Simulation summary

| crystal | space group | system | functional | shortest Be–Si separation, defect charge 0 [Å] | magnitude of the Be displacement from its lattice site for defect charge 0 [Å] | shortest Be–Si separation, defect charge -1 [Å] | magnitude of the Be displacement from its lattice site for defect charge -1 [Å] | shortest Be–Si separation, defect charge -2 [Å] | magnitude of the Be displacement from its lattice site for defect charge -2 [Å] |
|---|---|---|---|---|---|---|---|---|---|
| ordered Ge0.25Si0.75 | No. 115 | silicon-site beryllium, chemically ordered alloy, 2g lattice site, coordination shell of 2 Si and 2 Ge with mean radius 2.38 Å | HSE06 | 2.19 | 0.10 | 2.21 | 0.04 | 2.22 | 0.00 |